Computed values

r2SCAN predicts that Zr<sub>2</sub>Cu<sub>2</sub>P<sub>3</sub> in C2/m has an absorption of a small sphere in water (400 to 700 nm) of 12 μm²/μm³ and an absorption of a small sphere in water (700 to 1350 nm) of 5.3 μm²/μm³.